θ-tantalum mononitride, chromium–vacancy defect pair (CrTa–VTa), in the lowest-energy configuration along its migration path by RPBE (remark: not checked against measurements) → lowest principal value of the elastic dipole (positive if it expands the crystal) -31.4 eV, middle principal value of the elastic dipole (positive if it expands the crystal) -11.2 eV, highest principal value of the elastic dipole (positive if it expands the crystal) -7.9 eV
Si0.5Ge0.5(100)-2×1:H (one per dimer atom) + O (13.1 per nm²), recoil ejection of SiO from the surface, 22.4 eV outward recoil normal to the surface applied to all of SiO including shared ligands, one trajectory, 3 Si-O and 1 O-Si bonds to the surface, Si 4.83 Å below the highest atom, A = 1.22 nm², T = 0 K by r2SCAN molecular dynamics → magnetic moment within the SiO's atomic spheres (at 64.47 fs) 0.00 μB, magnetic moment within the SiO's atomic spheres (at 81.25 fs) 0.23 μB, magnetic moment within the SiO's atomic spheres (at 103.75 fs) 0.00 μB, magnetic moment within the SiO's atomic spheres (at 129.25 fs) 0.00 μB, magnetic moment within the SiO's atomic spheres (at 159.11 fs) 0.00 μB, magnetic moment within the SiO's atomic spheres (at 191.71 fs) 0.00 μB
β-Si3N4(0001) with surface densities of 6.0 nm⁻² for NH2 and 6.0 nm⁻² for NH, band of the bend of CH bonded to two C (mixed with the C-C stretch of CH bonded to two C; the 2nd highest in wavenumber of 9 such; one mode per cell) at the reacting site after the step N-H* + SiPh(OMe)3 → N-SiPh(OMe)2* + MeOH, 1.5 nm² supercell by DFT-PBEsol (remark: not checked against measurements; the product may have lower forms) → infrared intensity (per cell, field normal to the surface) 1.3 km/mol
reaction MoBr* + H* → Mo* + HBr* on Si-terminated hexagonal MoSi2(10-11) by harmonic transition-state theory on RPBE//rev-vdW-DF2 (remark: the saddle is mainly another motion than the bond's breaking) → log10 of the forward rate constant in s⁻¹ (200 °C, per site at unit coverages) -10.6, log10 of the forward rate constant in s⁻¹ (300 °C, per site at unit coverages) -6.2, log10 of the forward rate constant in s⁻¹ (400 °C, per site at unit coverages) -3.2, log10 of the backward rate constant in s⁻¹ (300 °C, per site at unit coverages) 12.2
wurtzite AlN with Zn on 16.7% of the cation sites and Hf on 16.7% of the cation sites, (0001) film at 0% biaxial strain, one quasi-random Al32Zn8Hf8N48 cell, uniform polarization reversal through the layered hexagonal structure by HSE06 on r2SCAN+rVV10 geometries → theoretical band gap (at the transition state) 2.16 eV
amorphous InGaO_x (In/Ga = 1/2), O atom (bonded to 1 In and 2 Ga; 3.11 Å from the defect) at an O vacancy holding one H (charge +1; as H on metal; the missing O was bonded to 3 Ga; nearest metals Ga at 1.6 Å, Ga at 2.8 Å, Ga at 2.9 Å, In at 3.1 Å and Ga at 3.5 Å) by DFT (r2SCAN) (remark: such values missed their lab check; a learned potential made the glass) → quadrupole coupling C_Q of ¹⁷O 6.26 MHz, field-gradient asymmetry η 0.20
breaking of the In–O bond in the In2O3 model compound In(OH)2(H2O)-OIn(OH)2(H2O) by the HO2⁻ ion (its O–O bond remaining unbroken) under aqueous conditions, with 3 extra explicit water molecules and 1 M etchant, route where the new group first attaches to the metal by ωB97M-V/SMD//B3LYP-D4 (remark: this method missed its lab check; the metal has fewer neighbors than in many solids, so may react far more easily than its film; the metal may hold too few waters; ωB97M-V's barriers on metals are below measured ones; forms with a further bridge, which can be much lower, were left out) → gas-phase electronic part of the Gibbs energy barrier at 25 °C 9.6 kJ/mol, continuum solvation part of the Gibbs energy barrier at 25 °C 23.1 kJ/mol, zero-point part of the Gibbs energy barrier at 25 °C 1.5 kJ/mol, thermal enthalpy part of the Gibbs energy barrier at 25 °C -3.4 kJ/mol, entropic (-TΔS) part of the Gibbs energy barrier at 25 °C 6.6 kJ/mol
SiO2(101) surface (α-cristobalite) bearing 4.9 OH/nm² as single silanols, reaction O-Mn(C5H5)* + N2H4 → O-Mn(NHNH2)* + CpH (co-reactant's ligand exchange; following O-H* + MnCp2 → O-Mn(C5H5)* + CpH; the grafted Mn is bonded to one O and one OH of the surface), surface cell area 1.63 nm² by r2SCAN+rVV10 (remark: the reference surface isn't in its lowest form) → H-C distance at the transition state (a bond that the reaction forms) 1.27 Å, Mn-N distance at the transition state (a bond that the reaction forms) 2.07 Å, N-H distance at the transition state (a bond that the reaction breaks) 1.54 Å, Mn-C distance at the transition state (a bond that the reaction breaks, shortest of 5) 2.34 Å, Mn-C distance at the transition state (a bond that the reaction breaks, longest of 5) 3.10 Å, lower bound on the transition state's imaginary frequency 669 cm-1
In2O3 in the amorphous state, reaction In-O + H2 → In-H + H-O of one molecule with one In-O bond, at the first-order saddle point, one 2.23 Å In–O bond taken as typical, attacked In bonded to 6 O, leaving O to 4 In angled at 101°, 103°, 114° from the bond by r2SCAN+rVV10 (remark: a learned potential made the glass; reducing the cations instead may be far more favourable) → distance from the attacked In to the leaving O 2.97 Å, distance from the attacked In to the molecule's attacking H 2.26 Å, distance from the molecule's attacking H to the transferred H 0.77 Å, distance from the leaving O to the transferred H 1.69 Å
β-gallia, germanium–hydrogen defect pair (Ge_Ga–H_i), defect charge 0, Ga site with CN = 4, host d(Ga–O) = 1.84–1.87 Å by DFT (r2SCAN) (remark: such values missed their lab check, which had only other elements) → initial-state Ga 2p binding-energy shift from the perfect crystal (one atom 2.2 Å from the defect's centre) -0.06 eV, initial-state Ga 2p binding-energy shift from the perfect crystal (mean over 2 atoms 2.9 Å from the defect's centre) 0.08 eV, initial-state Ga 2p binding-energy shift from the perfect crystal (one atom 3.2 Å from the defect's centre) 0.10 eV, initial-state Ga 2p binding-energy shift from the perfect crystal (mean over 2 atoms 3.6 Å from the defect's centre) 0.01 eV, initial-state Ga 2p binding-energy shift from the perfect crystal (one atom 3.7 Å from the defect's centre) -0.11 eV, initial-state Ga 2p binding-energy shift from the perfect crystal (one atom 3.8 Å from the defect's centre) 0.15 eV
ScAl7N8 in Cm, no. 8, substitutional barium on the aluminum site (BaAl), ordered compound, not a random alloy, Wyckoff site 2a, 4 × N at d_avg = 1.91 Å by hybrid DFT (HSE06) → distance from the Ba atom to its nearest neighbour, N (charge +3) 2.40 Å, displacement of the Ba atom from the lattice site (charge +3) 0.03 Å, distance from the Ba atom to its nearest neighbour, N (charge +2) 2.39 Å, displacement of the Ba atom from the lattice site (charge +2) 0.15 Å, distance from the Ba atom to its nearest neighbour, N (charge +1) 2.37 Å, displacement of the Ba atom from the lattice site (charge +1) 0.19 Å
H-Ge(111) surface with each top Ge atom singly terminated, etch step (*Ge)SiH3 + HF(g) + H2O(g) → *GeH + H2O(g) + SiH3F(g) (HF breaking the last Si-Ge back bond, with H2O as the proton's relay), 1.25 nm² supercell by RPBE//r2SCAN+rVV10 (remark: not checked against measurements) → co-adsorption energy of both molecules before reaction (negative if bound) -0.21 eV, reaction energy (from the separated reactants to the separated products) -0.92 eV, reaction energy (from the separated reactants to the adsorbed products, before desorption) -0.75 eV, desorption energy of both gaseous products -0.16 eV